First-principles data

We ran EAM (force field) on Au$_{7}$CuPd (P$\bar{3}$1c, No. 163) and found that its average volume per atom is 16.2 Å³ per atom.
We ran DFT (PBEsol) on LaScSe$_{3}$ (P2$_{1}$/m, No. 11) and found that its average volume per atom is 26.1 Å³ per atom.
When Sn2Se3 (C2/c) is calculated with optB88-vdW (remark: doubtful: it includes the strain energy of another functional's geometry), the enthalpy of formation is -0.30 eV atom⁻¹.
We ran GFN1-xTB (tight binding) on Pb$_{3}$Se$_{4}$Sn (Cmmm, No. 65) and found that its average volume per atom is 25.0 Å³ per atom.
When IrSn (R$\bar{3}$m, No. 166) is calculated with WC (remark: doubtful: it includes the strain energy of another functional's geometry), the enthalpy of formation is 0.07 eV atom⁻¹.
We ran MS0 on GaMoNi$_{2}$ (P4/mmm, No. 123) and found that its average volume per atom is 12.2 Å³ per atom.
We ran DFT (PBEsol) on FeMnNi$_{4}$Pt$_{2}$ (Pmm2, No. 25) ((001) biaxial strain, ε = +0.8%) and found that its average volume per atom is 12.2 Å³ per atom.
When ordered AlP$_{0.2}$Sb$_{0.8}$ (R3m, No. 160) ((0001) biaxial strain, ε = +0.5%) is calculated with PET-MAD-S 1.6+D3(BJ) (machine-learned potential), the average volume per atom is 27.4 Å³ per atom.
When Ga$_{5}$H$_{9}$ (I4mm, No. 107) (at a pressure of 0.5 GPa) is calculated with evGW0@r2SCAN, the strong-absorption onset (α = 10 μm⁻¹) is 5.071 eV, the power reflection coefficient at 589 nm is 10.99 %, the refractive index at 589 nm is 1.992, the k at 589 nm is 0.000, the refractive index at 193 nm is 3.024 and the k at 193 nm is 1.330.
We ran optB86b-vdW on Cu$_{7}$Pb (I4/mmm, No. 139) (remark: doubtful: it includes the strain energy of another functional's geometry) and found that its enthalpy of formation is 0.15 eV atom⁻¹.
When YCu2Sn2 (P4/nmm) (+1% biaxial strain in the (001) plane) is calculated with r2SCAN+D3(BJ)-ATM, the E(ε) − E(0) is 1.622 meV atom⁻¹ and the avg. in-plane stress (+ = tension) is 1.317 GPa.
When CLu$_{2}$S (R$\bar{3}$m, No. 166) is calculated with PET-MAD-S 1.6 (machine-learned potential), the enthalpy of formation is -1.62 eV atom⁻¹.
When C$_{3}$NbTa$_{5}$ (P31m, No. 157) (in the Hf$_{5}$NbC$_{3}$ lattice) is calculated with r2SCAN+D3(BJ)+SOC, the DOS within ~0.2 eV of E$_{F}$ is 0.225 states/eV per atom.
When VPSe (Immm) (+0.75% biaxial strain in the (001) plane) is calculated with DFT (r2SCAN), the net magnetization is 0.27 μB per atom.
When FeIn$_{3}$Ir$_{4}$ (P4/mmm, No. 123) is calculated with r2SCAN-L, the net magnetization is 0.52 μB per atom.
When Bi2Te3 (C2) is calculated with evGW0@r2SCAN, the computed lowest direct bandgap is 0.883 eV. In experiments on Bi2Te3 (R-3m), the smallest direct gap is 0.18 eV.